DFT results

When La2MnCrO6 (P-1, No. 2) is calculated with r2SCAN+U, the n(La 5d) per atom summed over filled states is 1.1, the VBM-referenced center of mass of the occupied La 5d partial DOS is -3.84 eV, the n(La 4f) per atom summed over filled states is 0.2, the VBM-referenced center of mass of the occupied La 4f partial DOS is -2.86 eV, the n(Mn 3d) per atom summed over filled states is 4.9 and the VBM-referenced center of mass of the occupied Mn 3d partial DOS is -4.03 eV. We ran r2SCAN+rVV10 on KCdAuS2 (P2/c, No. 13) and found that its n(S 3p) per atom summed over filled states is 5.1 and its VBM-referenced center of mass of the occupied S 3p partial DOS is -2.36 eV. We ran r²SCAN on Ba6NiPd2Au (R3, No. 146) and found that its density of states at the Fermi energy including spin-orbit interaction is 0.65 per eV per atom. When CoPO4 (P21, No. 4) is calculated with r2SCAN+U shifted to the HSE06 gap, the refractive index in the long-wavelength limit is 1.76, the electronic part of the relative permittivity (ε_el) is 3.10, the 589 nm refractive index is 1.87, the long-wavelength refractive-index anisotropy is 0.060, the double refraction for 589 nm light is 0.091 and the reciprocal dispersive power is 7.0. When Cs2MnTiTe4 (Fddd, No. 70) is calculated with r2SCAN+rVV10 shifted to the HSE06 gap, the theoretical E_onset − E_g is 0.53 eV, the direct absorption onset at α = 10 μm⁻¹ is 2.24 eV, the 589 nm absorption coefficient due to k-conserving transitions is 2.7 per μm and the photovoltaic efficiency limit of a 0.5 μm film from direct optical transitions is 16.7 %. We ran r²SCAN on Rh6In3Sn2B2 (P-62m, No. 189) and found that its orbital-resolved DOS at E_F for Rh 4d (eV⁻¹ per Rh atom) is 0.30, its orbital-resolved DOS at E_F for In 5s (eV⁻¹ per In atom) is 0.044, its orbital-resolved DOS at E_F for In 5p (eV⁻¹ per In atom) is 0.17, its orbital-resolved DOS at E_F for Sn 5s (eV⁻¹ per Sn atom) is 0.041, its orbital-resolved DOS at E_F for Sn 5p (eV⁻¹ per Sn atom) is 0.27 and its orbital-resolved DOS at E_F for B 2p (eV⁻¹ per B atom) is 0.15. We ran HSE on NbPOCl8 (Pnma, No. 62) and found that its theoretical band-gap energy is 3.61 eV. We ran r²SCAN on Hf3ZrAs4 (P3m1, No. 156) (remark: metallic, and in good metals electrons carry most of the heat) and found that its B/G ratio is 1.85, its longitudinal acoustic velocity is 4.86 km/s, its S-wave velocity V_S is 2.73 km/s, its Debye sound velocity v_D is 3.03 km/s, its Debye temperature is 333 K and its amorphous limit of the lattice thermal conductivity is 0.78 W m-1 K-1. When Tl2YScTe4 (P2/m, No. 10) is calculated with HSE, the theoretical band-gap energy is 0.66 eV. When Sc3OsC4 (C2/m) is calculated with r²SCAN, the resistivity–mean free path product along the worst axis is 55.8 ×10⁻¹⁶ Ω m². When Pt5AgAs (P4/mmm, No. 123) is calculated with r²SCAN, the ε_2^inter(0.5 eV) is 73, the ε_2^inter(0.75 eV) is 43, the ε_2^inter(1 eV) is 40, the ε_2^inter(1.25 eV) is 34, the ε_2^inter(1.5 eV) is 38 and the ε_2^inter(2 eV) is 23. We ran r²SCAN on La4CoInBi (Cmcm, No. 63) and found that its enthalpy of formation is -0.57 eV/atom.